Simulation summary

Crystal; Symmetry; observed; Theory; Remark; Calculated band gap [eV]
tetragonal Ge2Si2OS7; I41/a, #88; -; r2SCAN meta-GGA; -; 2.9
K4ZnSeS2; P-1; -; HSE06 hybrid DFT; -; 2.8
orthorhombic Bi2ZrO4F2; Aea2, #41; -; HSE06 hybrid DFT; -; 4.1
HfSiOTe3; Cmmm; -; HSE06 hybrid DFT; -; 0.9
monoclinic NdSBr; P21/c, #14; -; GW (G0W0@r2SCAN); 4f levels left out; 4.3
orthorhombic copper(II) chloride; Pbam, #55; -; HSE06 hybrid DFT; -; 2.1
Tl2SnCl6; Fm-3m; -; HSE06 hybrid DFT; -; 3.6
orthorhombic Si2P2Se; Imm2, #44; -; r2SCANh; -; 1.7
hexagonal potassium chloride; P63/mmc, #194; KCl (Fm-3m): band gap = 8.7 eV (single crystal, direct); r2SCAN meta-GGA; -; 5.4
half-Heusler TaCoSn; F-43m, #216; -; HSE06 hybrid DFT; -; 1.5
hexagonal Ti3S4; P63/m, #176; -; DFT (PBEsol); -; 0.0
rhombohedral SnGeTe2; R3m, #160; -; HSE06 hybrid DFT; -; 0.7